Within PBE, a sheet of BiTeI (under +0.75% of biaxial strain in its plane) is found to have a lattice constant a of 4.457 Å and a distance between the outermost atomic planes of 3.738 Å.
Sc6FeSb2 [P-62m] was studied in r²SCAN, where its density of states N(E) averaged over approximately E$_{F}$ ± 0.4 eV equals 0.888 states/eV per atom.
Within MACE-MPA-0 (machine-learned potential), Hf$_{5}$CN$_{4}$ [I4/m, tetragonal] is found to have an elastic stiffness constant C$_{44}$ of 147.9 GPa, a Poisson's ratio ν$_{H}$ in the Hill approximation of 0.265, a polycrystalline P-wave velocity of 6.130 km/s, a shear sound speed (polycrystalline) of 3.468 km/s and a Θ$_{D}$ (elastic) of 505.0 K.
Within PBEsol, the (11-20) surface of Hg2Zn3S5 [R3m] (5.9 Å film) is found to have a mean nearest-neighbour (NN) spacing of 2.325 Å, a distance between the top and bottom atomic planes of the slab of 4.549 Å and a shortest interatomic distance of 2.237 Å.
Within PBEsol, the (001) surface of V4GaS8 [F-43m] (4.9 Å film) is found to have an electron affinity χ of 5.06 eV.
A (11$\bar{2}$0)-oriented film of ZrHf (about 8 Å thick) was studied in r²SCAN (remark: doubtful), where its density of states N(E) averaged over approximately E$_{F}$ ± 0.2 eV equals 0.692 states/eV per atom.
Within PBE+D3(BJ), SiGeS$_{2}$Se$_{2}$ [P2$_{1}$/m, monoclinic] is found to have a K$_{0}$ of 41 GPa.
Within PET-MAD-S 1.6 (machine-learned potential), the metallic silver (001) surface (8.1 Å film) is found to have a specific surface energy of 1.04 J/m². As measured, Ag (Fm-3m) has a mean surface energy of 1.13 J/m² (solid-vapor interface).
Within PBE, a neutral vacant K site (VK) (10-fold site) in tetragonal K3ZnH5 [I4/mcm, #140] (relative to the pure elements, supercell of 36 atoms) (remark: doubtful: it includes the strain energy of another functional's geometry) is found to have an energy of formation of 3.45 eV.
Within r²SCAN, As at the S position in manganous sulfide [R$\bar{3}$m, rhombohedral] (1 in 14) (remark: doubtful) is found to have a net μ$_{spin}$ per cell of 0.324 μB and a highest spin moment of any atom of 4.293 μB.
Within PBEsol, S at the C position in Ti$_{4}$CN$_{3}$ [Pm$\bar{3}$m, cubic] (1 in 4) is found to have a density of states N(E) averaged over approximately E$_{F}$ ± 0.4 eV of 0.407 states/eV per atom.
Within PBE, pyrite-type tin(IV) oxide is found to have a computed E$_{gap}$ of 0.91 eV. Experimentally, SnO2 (phase not stated) has a band gap of 3.6 eV (macroscopic bulk).